crystal & space group & system & method & remark & result \\
\hline
GaTaO4 & C2/m & (100) surface, 12.0 Å film & mTASK & - & ionization potential (IP) 4.4 eV \\
SrScIn & P4/nmm & (100) surface, 7.4 Å film & PBEsol & - & electron work function 3.3 eV \\
Ti3VC2N2 & P4/mmm & Nb substituting for V, 1 in 4 & HSE06 & - & energy of substitution -0.3 eV \\
Ta4MoSSe9 & R3m & neutral S-on-Se antisite (site 2 of 9), 45-atom cell, from the pure elements & r2SCAN+D3(BJ)-ATM+SOC & doubtful: it includes the strain energy of another functional's geometry & formation enthalpy -0.5 eV \\